a (110)-oriented ZrGeSi surface in No. 22 (t_film = 6.6 Å) was studied in LDA, where its electronic DOS in a window of about ±0.4 eV centered on the Fermi energy equals 0.546 states/eV per atom.

Within GGA-PBE, a (010)-oriented Hf3O8 surface in No. 65 (t_film = 11.2 Å) is found to have a surface energy σ of 0.62 J/m².